Computed values

FeCoGaGe (space group F-43m) by r2SCAN meta-GGA => energy of formation 0.05 eV/atom
Au₃WSbTe₃ (space group R3m, #160) by r²SCAN+rVV10 => energy of formation 0.08 eV/atom
CsTh₃N₄ (space group R3̄m, #166) by r²SCAN+rVV10 => energy of formation -1.53 eV/atom
Sr₁₆AuTi₆TaO₃₂ (space group P4/mmm, #123) by r2SCAN meta-GGA => energy of formation -3.14 eV/atom
BaZr2Ir4Al2 (space group P4/nmm) by r2SCAN meta-GGA => energy of formation -0.80 eV/atom
Ba₃Si₄Se (space group Pnma, #62) by r2SCAN meta-GGA => energy of formation -0.93 eV/atom
LiAlSi₂N₄ (space group Pbca, #61) by r2SCAN meta-GGA => energy of formation -1.30 eV/atom
Ba₂WO₅ (space group Pnma, #62) by r2SCAN meta-GGA => energy of formation -2.95 eV/atom
TiAl (space group C2/m) by r2SCAN meta-GGA => energy of formation -0.42 eV/atom; vs experiment: TiAl (L10 (γ), P4/mmm): formation enthalpy -75.3 kJ/mol (298 K)
epsilon-Cu₃Sb (space group Pmmn, #59) by r2SCAN meta-GGA => energy of formation 0.10 eV/atom; vs experiment: Cu3Sb (phase not stated): formation enthalpy -2.5 kcal/mol (298 K)
BeAl₂GeN₄ (space group I4̄2m, #121) by r2SCAN meta-GGA => energy of formation -1.16 eV/atom
La₃Sb₂Se₃ (space group P4/nmm, #129) by DFT (PBEsol) => energy of formation -1.66 eV/atom
BaPdGe₃ (space group I4mm, #107) by r2SCAN meta-GGA => energy of formation -0.58 eV/atom
Ni₃ZnGa₂ (space group P6/mmm, #191) by r2SCAN meta-GGA => energy of formation -0.29 eV/atom
Na₄Pt₄Al₅ (space group I4/mmm, #139) by r2SCAN meta-GGA => energy of formation -0.30 eV/atom
CaN₉ (space group I422, #97) by r2SCAN meta-GGA => energy of formation -0.16 eV/atom
RbTi₃N₄ (space group P6₃/mmc, #194) by r2SCAN meta-GGA => energy of formation -1.47 eV/atom
KMgAlH₆ (space group P3̄1c, #163) by r²SCANh => energy of formation -0.26 eV/atom
chalcopyrite BeSiAs₂ (space group I4̄2d, #122) by r2SCAN meta-GGA => energy of formation -0.30 eV/atom
Ru₂Se₃S (space group P2₁, #4) by r²SCAN+rVV10 => energy of formation -0.57 eV/atom
MgPt₂O₄(OH)₂ (space group P6₃/m, #176) by r2SCAN meta-GGA => energy of formation -1.15 eV/atom
NdB₃C₃ (space group Pm3̄n, #223) by r2SCAN meta-GGA => energy of formation -0.08 eV/atom
SrTa₂O₆ (space group P4₂/mnm, #136) by r2SCAN meta-GGA => energy of formation -3.14 eV/atom
Al2GeO5 (space group Pnnm) by r2SCAN meta-GGA => energy of formation -2.74 eV/atom
CaFeCoSi₂ (space group I4̄m2, #119) by r2SCAN meta-GGA => energy of formation -0.42 eV/atom
Ga2TeSe (space group P63mc) by r²SCAN+rVV10 => energy of formation -0.51 eV/atom
Li₂MgHfZrN₄ (space group P3m1, #156) by r2SCAN meta-GGA => energy of formation -1.39 eV/atom
ZrW4Cu (space group P4/nmm) by r2SCAN meta-GGA => energy of formation -0.02 eV/atom
Ba7Ca16CdBr48 (space group Cm) by r²SCAN0 => energy of formation -2.39 eV/atom
Ti5HgB8 (space group P-6m2) by r2SCAN meta-GGA => energy of formation -0.97 eV/atom
Cs₂CaZrTe₄ (space group P2/m, #10) by r2SCAN meta-GGA => energy of formation -1.39 eV/atom
ScHf₇N₁₀ (space group Pm, #6) by r2SCAN meta-GGA => energy of formation -1.88 eV/atom